Computed values

Task: estimate the r²SCAN result for Sc$_{2}$GeTe$_{4}$ (space group C2/m, no. 12).
Answer: formation energy -1.0 eV per atom

Task: estimate the r2SCAN+rVV10 result for CaIr2P2 (space group P3221).
Answer: formation energy -1.0 eV per atom

Task: estimate the r²SCAN result for Hf$_{5}$ScSi$_{4}$ (space group P4/m, no. 83).
Answer: formation energy -0.8 eV per atom

Task: estimate the r²SCAN result for In$_{3}$Mg$_{2}$Y (space group P4/mmm, no. 123).
Answer: formation energy -0.3 eV per atom

Q: What does r²SCAN give for Ag2RuF6 (space group C2/m)?
A: The formation energy is -1.7 eV per atom.

As measured, PbTe (Fm-3m) has a formation enthalpy of -70.91 kJ/mol (altaite, 298 K).
Q: What does LAK give for NaCl-type PbTe?
A: The formation energy is -0.5 eV per atom.

Task: estimate the HSE06 result for Al$_{2}$GaP$_{3}$ (space group Cc, no. 9).
Answer: formation energy -0.7 eV per atom

Task: estimate the r²SCAN result for RuBi$_{12}$O$_{20}$ (space group I23, no. 197).
Answer: formation energy -1.2 eV per atom